Calculated properties

BaSnS$_2$(010) slab [P2$_1$/c], 6.0 Å slab by PBE+D3 -> theoretical band gap 1.98 eV; vs experiment: bulk BaSnS2 (monoclinic, P21/c): band gap = 2.4 eV
zinc blende SiGe(110) slab [F$\bar{4}$3m], film thickness: 15.9 Å, termination: H by HSE06@PBE -> theoretical band gap 1.53 eV; vs experiment: Si0.5Ge0.5 (alloy, amorphous): optical gap = 1.43 eV (film, hydrogenated a-Si,Ge:H, about 50 at.% Ge, magnetron sputtered, Tauc plot)